Calculated properties

HISS gives AgAlSiSe4 (I-4) (+2% uniaxial strain along [001]) a computed band gap of 3.38 eV.

r2SCAN+D3(BJ) predicts that trigonal BaTiP2O8 (P-3m1) has an εs of 14.1.